Task: estimate the DFT-r2SCAN result for Be2Si5N8 (Pmn2_1).
Answer: volume 9 Å³/atom

Q: What does r2SCAN+rVV10 give for PdGeSe (P2_13)?
A: The volume is 19 Å³/atom.

Task: estimate the DFT-r2SCAN result for MgAl2Zr7N11 (Cm).
Answer: volume 12 Å³/atom

Task: estimate the r2SCAN+rVV10 result for NbNOF6 (I2_13).
Answer: volume 14 Å³/atom

Task: estimate the DFT-r2SCAN result for SnIn3O6 (Cmc2_1).
Answer: volume 13 Å³/atom

Q: What does r2SCAN+rVV10 give for Zn3HgSe4 (Pmn2_1)?
A: The volume is 24 Å³/atom.

Task: estimate the DFT-PBEsol result for Al6Zn2Sc3Ge (Pmmm).
Answer: volume 17 Å³/atom

Task: estimate the DFT-r2SCAN result for NbTiB4 (Cmcm).
Answer: volume 9 Å³/atom

Q: What does DFT-r2SCAN give for TaO5As (Cmc2_1)?
A: The volume is 16 Å³/atom.

Task: estimate the r2SCAN+rVV10 result for BaCsP (Pbcn).
Answer: volume 38 Å³/atom

Q: What does DFT-r2SCAN give for TiBi8F6 (C2/m)?
A: The volume is 26 Å³/atom.

Q: What does r2SCAN+U give for PdFeO2 (R-3m)?
A: The volume is 12 Å³/atom.

Task: estimate the DFT-r2SCAN result for AuPt3O6 (Cmmm).
Answer: volume 12 Å³/atom

Task: estimate the DFT-r2SCAN result for InNa2BO4 (I-4).
Answer: volume 12 Å³/atom

Q: What does DFT-r2SCAN give for Cd3Ag6Sb4Se9S3 (R3)?
A: The volume is 28 Å³/atom.

Task: estimate the HSEsol result for stannite CdAg2GeSe4.
Answer: volume 26 Å³/atom

Q: What does r2SCAN+rVV10 give for Li4CaO6 (P-6c2)?
A: The volume is 10 Å³/atom.

Q: What does r2SCAN+rVV10 give for BeSiTe2 (R3m)?
A: The volume is 26 Å³/atom.

Task: estimate the DFT-r2SCAN result for BiTl (P2_1/m).
Answer: volume 32 Å³/atom

Task: estimate the DFT-r2SCAN result for SnHgSr2 (Fm-3m).
Answer: volume 33 Å³/atom

Q: What does r2SCAN+U give for Cu2BiO4 (I4_1/a)?
A: The volume is 12 Å³/atom.

Task: estimate the DFT-r2SCAN result for Co4Fe2MnHf (P4/mmm).
Answer: volume 13 Å³/atom

Task: estimate the DFT-r2SCAN result for BaSiI (I4_1/a).
Answer: volume 40 Å³/atom

Task: estimate the DFT-r2SCAN result for PdLi2H4 (Cmce).
Answer: volume 9 Å³/atom